Calculations on the reaction Mg-O-H* + ZrCl4 → Mg-O-ZrCl3* + HCl (next cycle's ligand exchange; following O-H* + MgCp2 → O-Mg(C5H5)* + CpH and then O-Mg(C5H5)* + H2O → O-Mg(OH)* + CpH; the grafted Mg is bonded to two O and one OH of the surface) on (101)-oriented alpha-cristobalite SiO₂ with a silanol number of 4.9 OH/nm2 (all single silanols) (1.63 nm² surface cell) with HSE06-D3(BJ)//r2SCAN+rVV10 (remark: not checked against measurements; includes a rearrangement of the surface; other bonds change too; the reference surface relaxed to a lower form; the starting fragment isn't quite the equation's; the surface rearranged as it relaxed) yield an E_ads before reaction (negative = bound) of -2.36 eV.

Calculations on Sr(Hf) in HfZrO₄ (#7) (polar orthorhombic phase, Hf and Zr in alternate (001) planes, charge -1, spin 1/2, about C1 symmetry, nucleus: Zr with 7 O at 2.01 to 2.35 Å, 2.1 Å from the atom with the most spin) with HSE06 (remark: this charge is never the stable one) yield a quadrupolar coupling constant of ⁹¹Zr of -13.8 MHz, an EFG asymmetry parameter η of 0.86, a Voronoi spin population of the atom of -0.013 electrons, a net s-electron spin within the atom's projector augmented-wave sphere of -0.003 electrons, a net p-electron spin within the atom's projector augmented-wave sphere of -0.001 electrons and an integrated d spin density inside the atomic PAW sphere of -0.010 electrons.